First-principles data

| formula | symmetry | case | functional | lowest optical phonon at the zone centre (negative if imaginary) [cm⁻¹] |
|---|---|---|---|---|
| Zr2Hf4Mg3 | P-1 | at 4 GPa | PET-MAD-S 1.6 (machine-learned potential) | 75.02 |